{"compound": "RhNi7", "space_group": "Fm-3m", "system": "(001) biaxial strain, ε = -0.8%", "method": "HSE06", "average DOS within approximately ±0.2 eV of the Fermi level [states/eV per atom]": 0.362, "spin polarization near E_F [%]": -25.78, "largest local magnetic moment (spin contribution) [Bohr magnetons]": 1.159}
{"compound": "ZrScAg8", "space_group": "C2/m", "method": "PBEsol", "average DOS within approximately ±0.2 eV of the Fermi level [states/eV per atom]": 0.501, "Voigt–Reuss–Hill shear modulus [GPa]": 32.35, "Young's modulus (Voigt–Reuss–Hill average) [GPa]": 88.41, "polycrystalline Poisson's ratio ν (Hill average)": 0.367, "polycrystalline longitudinal sound velocity [km/s]": 4.031, "transverse acoustic velocity v_T in polycrystalline form [km/s]": 1.849}
{"compound": "Cs2NbI6", "space_group": "Fm-3m", "method": "LDA", "remark": "doubtful: a missing or small moment may come from starting with too little spin, or none", "average DOS within approximately ±0.2 eV of the Fermi level [states/eV per atom]": 1.083}
{"compound": "GaB2NSb2", "space_group": "P3m1", "method": "MS2", "average DOS within approximately ±0.2 eV of the Fermi level [states/eV per atom]": 0.080}
{"compound": "Pt2Si3", "space_group": "P-3m1", "system": "on the lattice of Pt2Al3", "method": "PBEsol", "average DOS within approximately ±0.2 eV of the Fermi level [states/eV per atom]": 0.448}
{"compound": "FeCo3Ni4", "space_group": "Immm", "system": "(100) biaxial strain, ε = -0.8%", "method": "r2SCAN", "average DOS within approximately ±0.2 eV of the Fermi level [states/eV per atom]": 0.783, "spin polarization near E_F [%]": -65.82, "largest local magnetic moment (spin contribution) [Bohr magnetons]": 2.926, "energy relative to the unstrained structure [meV atom⁻¹]": 1.078, "average in-plane stress (σ_xx + σ_yy)/2 (tensile > 0) [GPa]": -1.936}
{"compound": "PbSi7C2", "space_group": "Imm2", "method": "PBEsol", "average DOS within approximately ±0.2 eV of the Fermi level [states/eV per atom]": 0.214}
{"compound": "LaPdCuZn", "space_group": "R3m", "system": "(0001) biaxial strain, ε = -1%", "method": "HSE06", "average DOS within approximately ±0.2 eV of the Fermi level [states/eV per atom]": 0.473, "average electron speed at the Fermi level [10⁵ m/s]": 5.918, "energy relative to the unstrained structure [meV atom⁻¹]": 2.110, "average in-plane stress (σ_xx + σ_yy)/2 (tensile > 0) [GPa]": -1.539}
{"compound": "MnNbSe3", "space_group": "P21/m", "method": "rVV10", "average DOS within approximately ±0.2 eV of the Fermi level [states/eV per atom]": 0.515, "largest local magnetic moment (spin contribution) [Bohr magnetons]": 3.189}
{"compound": "CrIr3", "space_group": "P63/mmc", "method": "LDA", "average DOS within approximately ±0.2 eV of the Fermi level [states/eV per atom]": 0.806, "largest local magnetic moment (spin contribution) [Bohr magnetons]": 0.000, "spin polarization near E_F [%]": 14.41}
{"compound": "TiFe4Ir", "space_group": "F-43m", "method": "PBEsol", "average DOS within approximately ±0.2 eV of the Fermi level [states/eV per atom]": 1.211, "spin polarization near E_F [%]": -13.33, "Voigt–Reuss–Hill shear modulus [GPa]": 112.4, "Young's modulus (Voigt–Reuss–Hill average) [GPa]": 288.1, "elastic modulus C11 [GPa]": 334.3, "elastic modulus C12 [GPa]": 162.4}
{"compound": "In4NAs2Sb", "space_group": "R3m", "system": "uniaxial strain ε = -2% along [0001]", "method": "r2SCAN", "average DOS within approximately ±0.2 eV of the Fermi level [states/eV per atom]": 0.110, "energy relative to the unstrained structure [meV atom⁻¹]": 3.391, "uniaxial stress (tension positive) [GPa]": -1.916}
{"compound": "L12 Ni3Sn", "space_group": "Pm-3m", "method": "MS2", "remark": "doubtful: the average over energy may be far from the value at the Fermi level itself, and can even change the other way", "average DOS within approximately ±0.2 eV of the Fermi level [states/eV per atom]": 0.658}
{"compound": "Sr2InBi5", "space_group": "I4/mmm", "system": "initial structure: Fmmm", "method": "rVV10", "average DOS within approximately ±0.2 eV of the Fermi level [states/eV per atom]": 0.588, "ΔE (vs. I4/mmm phase) [meV atom⁻¹]": 0.00}
{"compound": "lead manganese tungstate", "space_group": "Fm-3m", "method": "WC", "average DOS within approximately ±0.2 eV of the Fermi level [states/eV per atom]": 0.220, "spin polarization near E_F [%]": 32.50, "largest local magnetic moment (spin contribution) [Bohr magnetons]": 4.159}
{"compound": "Y2Ag2Al3", "space_group": "C2/m", "method": "LDA", "average DOS within approximately ±0.2 eV of the Fermi level [states/eV per atom]": 0.505}
{"compound": "HfPt7", "space_group": "I4/mmm", "method": "LDA", "average DOS within approximately ±0.2 eV of the Fermi level [states/eV per atom]": 0.910}
{"compound": "TiMoS3Se", "space_group": "R3m", "method": "HSE06+D3(BJ)", "average DOS within approximately ±0.2 eV of the Fermi level [states/eV per atom]": 0.189}
{"compound": "TiRh2Al", "space_group": "Fm-3m", "method": "TM", "average DOS within approximately ±0.2 eV of the Fermi level [states/eV per atom]": 0.808, "average electron speed at the Fermi level [10⁵ m/s]": 2.618}
{"compound": "CoNi2", "space_group": "C2/m", "method": "vdW-DF2", "average DOS within approximately ±0.2 eV of the Fermi level [states/eV per atom]": 1.054, "spin polarization near E_F [%]": -70.95, "largest local magnetic moment (spin contribution) [Bohr magnetons]": 1.595}
{"compound": "Ag5Zn2", "space_group": "I4/mmm", "method": "r2SCAN+SOC", "average DOS within approximately ±0.2 eV of the Fermi level [states/eV per atom]": 0.252}
{"compound": "niobium hemicarbide", "space_group": "Pnnm", "method": "PBEsol", "average DOS within approximately ±0.2 eV of the Fermi level [states/eV per atom]": 0.454}
{"compound": "AgCu2I4", "space_group": "P-42m", "system": "+1% biaxial strain in the (110) plane", "method": "r2SCAN", "average DOS within approximately ±0.2 eV of the Fermi level [states/eV per atom]": 0.787, "energy relative to the unstrained structure [meV atom⁻¹]": 0.907, "average in-plane stress (σ_xx + σ_yy)/2 (tensile > 0) [GPa]": 0.390}
{"compound": "InBiS2", "space_group": "R-3m", "system": "(0001) in-plane biaxial strain of +2.4%, no out-of-plane cell relaxation", "method": "WC", "average DOS within approximately ±0.2 eV of the Fermi level [states/eV per atom]": 0.154, "average electron speed at the Fermi level [10⁵ m/s]": 10.48, "energy relative to the unstrained structure [meV atom⁻¹]": 11.01, "average in-plane stress (σ_xx + σ_yy)/2 (tensile > 0) [GPa]": 2.682}
{"compound": "VReSe2Te2", "space_group": "P-6m2", "method": "LDA", "average DOS within approximately ±0.2 eV of the Fermi level [states/eV per atom]": 0.806, "spin polarization near E_F [%]": -11.16, "largest local magnetic moment (spin contribution) [Bohr magnetons]": 0.475}
{"compound": "W2NbSe4Te2", "space_group": "P3m1", "method": "HSE06", "average DOS within approximately ±0.2 eV of the Fermi level [states/eV per atom]": 0.413}
{"compound": "V5C4N", "space_group": "R-3m", "method": "r2SCAN", "average DOS within approximately ±0.2 eV of the Fermi level [states/eV per atom]": 0.613, "Voigt–Reuss–Hill shear modulus [GPa]": 212.9, "Young's modulus (Voigt–Reuss–Hill average) [GPa]": 523.4, "elastic modulus C11 [GPa]": 607.2, "elastic modulus C12 [GPa]": 171.5, "elastic modulus C13 [GPa]": 189.7}
{"compound": "SrMgPt2Si2", "space_group": "P-3m1", "method": "TPSS", "average DOS within approximately ±0.2 eV of the Fermi level [states/eV per atom]": 0.365}
{"compound": "RbGeTe2", "space_group": "I4/mcm", "method": "LAK", "average DOS within approximately ±0.2 eV of the Fermi level [states/eV per atom]": 0.284}
{"compound": "PbTeS4", "space_group": "P2/m", "method": "r2SCAN+D3(BJ)", "average DOS within approximately ±0.2 eV of the Fermi level [states/eV per atom]": 0.226, "Voigt–Reuss–Hill shear modulus [GPa]": 14.29, "Young's modulus (Voigt–Reuss–Hill average) [GPa]": 37.32, "polycrystalline Poisson's ratio ν (Hill average)": 0.306}
{"compound": "V3PdN", "space_group": "Pm-3m", "method": "BEEF-vdW", "average DOS within approximately ±0.2 eV of the Fermi level [states/eV per atom]": 1.019, "Voigt–Reuss–Hill shear modulus [GPa]": 97.39, "Young's modulus (Voigt–Reuss–Hill average) [GPa]": 255.0, "elastic modulus C11 [GPa]": 372.1, "elastic modulus C12 [GPa]": 148.1, "elastic modulus C44 [GPa]": 88.70}
{"compound": "WRu8", "space_group": "I4/mmm", "method": "LDA", "average DOS within approximately ±0.2 eV of the Fermi level [states/eV per atom]": 1.084}